Simulation summary

- Li4GeO4 (space group Cmcm), neutral vacancy on the Ge sublattice, simulation box of 36 atoms: r2SCAN calculated widest gap near the Fermi level 3.006 eV, calculated gap between filled and empty levels 0.159 eV
- zinc-blende AlN: LAK calculated widest gap near the Fermi level 4.378 eV, calculated gap between filled and empty levels 4.378 eV; vs experiment: band gap 5.4 eV (zincblende, 298 K)
- GeBi2Sb2Se7 (space group P3m1): r2SCAN calculated widest gap near the Fermi level 0.312 eV, calculated gap between filled and empty levels 0.312 eV
- Al5P2As3 (space group R3m), neutral O interstitial, simulation box of 40 atoms: r2SCAN calculated widest gap near the Fermi level 1.601 eV, calculated gap between filled and empty levels 1.601 eV
- Sn4Ge2SeTe5 (space group P3m1), Ag incorporated on the Sn sublattice (site 1 of 4), 1-in-12 replacement: PBEsol calculated widest gap near the Fermi level 0.473 eV, calculated gap between filled and empty levels 0.000 eV
- SnTi2Sr3O9 (space group P4/mmm): PBE calculated widest gap near the Fermi level 1.862 eV, calculated gap between filled and empty levels 1.862 eV
- alpha-cristobalite-like CO2 (space group P41212), B substituting for C, 12.5% B: PBE+D3(BJ) (remark: doubtful: the moment doesn't fit the electron count, so bands are partly filled on this k-mesh) calculated widest gap near the Fermi level 6.745 eV, calculated gap between filled and empty levels 0.000 eV
- HfSi4C5 (space group I-4), neutral Si-on-C antisite defect (next to 1 Hf and 3 Si), simulation box of 40 atoms: vdW-DF-cx calculated widest gap near the Fermi level 1.039 eV, calculated gap between filled and empty levels 1.039 eV
- AlScO3 (space group R3c): PBEsol calculated widest gap near the Fermi level 4.706 eV, calculated gap between filled and empty levels 4.706 eV
- B6PN5 (space group P31m), C substituting for P, 16.7% C: r2SCAN calculated widest gap near the Fermi level 4.008 eV, calculated gap between filled and empty levels 0.000 eV
- Ge3Si3N8 (space group R-3m), neutral vacancy on the Ge sublattice (4-fold site), simulation box of 28 atoms: PBE calculated widest gap near the Fermi level 1.962 eV, calculated gap between filled and empty levels 0.000 eV
- SnGe9Si2 (space group P3m1): PBE0 calculated widest gap near the Fermi level 0.708 eV, calculated gap between filled and empty levels 0.708 eV
- AlLaSrO4 (space group I4mm), Hg incorporated on the Al sublattice, 1-in-5 replacement: r2SCAN calculated widest gap near the Fermi level 2.591 eV, calculated gap between filled and empty levels 0.260 eV
- TaK3O8 (space group I-42m), neutral vacancy on the O sublattice (5-fold site), simulation box of 24 atoms: HSE06@PBE calculated widest gap near the Fermi level 5.459 eV, calculated gap between filled and empty levels 5.459 eV
- HfZrSi2O8 (space group I-4), neutral Zr vacancy, 60-atom cell: HSE06 calculated widest gap near the Fermi level 3.823 eV, calculated gap between filled and empty levels 1.721 eV, net spin moment of the cell 4 μB, largest spin moment on one atom 0.455 μB
- AlIn5P6 (space group Pm): r2SCAN calculated widest gap near the Fermi level 1.202 eV, calculated gap between filled and empty levels 1.202 eV